First-principles data

NiSb deposited on AlP(001) was studied in r2SCAN with HSE06 band edges (remark: this method failed a lab check: a barrier's change between two contacts on one III–V crystal; this method failed a lab check: a barrier's change between two nitrides or other such compounds on Si or Ge), where its n-SBH equals 0.84 eV and its p-SBH equals 1.42 eV.

Within r2SCAN+rVV10 with HSE06 band edges, cubic RbH(110) with a trigonal GeO<sub>2</sub>(10-11) overlayer is found to have a VBM of GeO<sub>2</sub> relative to RbH of -2.52 eV and a CBM of GeO<sub>2</sub> relative to RbH of -0.99 eV.

Within r2SCAN+rVV10 with HSE06 band edges, orthorhombic PbBr<sub>2</sub>(001) with a TiO<sub>2</sub>(101) (P4<sub>2</sub>/mnm) overlayer is found to have a VBM of TiO<sub>2</sub> relative to PbBr<sub>2</sub> of -0.34 eV.

the V(110)/Ti-terminated Ti<sub>2</sub>GaC(0001) interface was studied in r2SCAN+rVV10, where its work of separation (WoS) equals 4.79 J m⁻², its metal–substrate work of adhesion W<sub>a</sub> (not exceeding 2σ_metal) equals 4.79 J m⁻², its angle of contact equals 50 degrees and its interfacial distance equals 2.39 Å.

Within DFT-HSE06, Tl substituting for Ge or Si at the Ge/Si(001) heterointerface (at a coverage of 1.69 × 10¹⁴ atoms cm⁻²) is found to have a ΔE<sub>seg</sub> (bulk Si → interface) of -0.52 eV, a ΔE<sub>seg</sub> (bulk Ge → interface) of 0.07 eV and a transfer energy from bulk Si to bulk Ge of -0.59 eV.

Within r2SCAN with HSE06 band edges, Sc<sub>3</sub>Si<sub>5</sub> deposited on CdZnTe<sub>2</sub>(001) (remark: this method failed a lab check: a barrier's change between two contacts on one III–V crystal; this method failed a lab check: a barrier's change between two nitrides or other such compounds on Si or Ge) is found to have an n-SBH of 0.17 eV and a p-SBH of 1.31 eV.

the orthorhombic SrNbO<sub>3</sub>(101)/orthorhombic AgCuS(010) interface was studied in r2SCAN+rVV10 with HSE06 band edges (remark: this method failed a lab check: a barrier's change between two metals on one substrate), where its n-SBH equals 0.24 eV and its p-SBH equals 0.89 eV.

boron replacing silicon at the interface of TiC(111) with 4H-SiC(0001) (at a coverage of 3.05 × 10¹⁴ atoms cm⁻²) was studied in DFT-r2SCAN (remark: a lone dopant may differ; an idealized interface; this method failed its lab check on Si and Ge), where its Δφ<sub>Bn</sub>, doped minus clean interface equals -0.14 eV.